First-principles data

Calculations on alpha-Bi₂Te₃ (uniaxial strain ε = +3% along [11-20]) with rev-vdW-DF2 yield a minimum optical phonon frequency ω_min at the Γ point (imaginary modes negative) of 40.50 cm-1.
With PBEsol, we obtain for the Ta-Ru-In compound TaRu₂In (Fm-3m, no. 225) a volume of 15.6 Å^3/atom.